{"compound": "α-cristobalite SiO2(101) with 4.9 single silanols per nm²", "system": "band of the rock of CH3 bonded to Si (mixed with the antisymmetric Si-C stretch of CH3 bonded to Si; the 2nd highest in wavenumber of 3 such; 2 modes per cell) at the reacting site before the step O-SiMe3* + ZnEt2 → O-ZnEt* + SiMe3Et (earlier: SiMe3(NMe2) binds at O-H and loses NMe2 as HNMe2), 1.6 nm² cell", "method": "r2SCAN+rVV10", "remark": "such values missed their lab check in r2SCAN+rVV10", "intensity-weighted ⟨ν̃_harm⟩ [cm-1]": 763, "harmonic vibrational frequency upon H-to-D isotopic substitution [cm-1]": 621}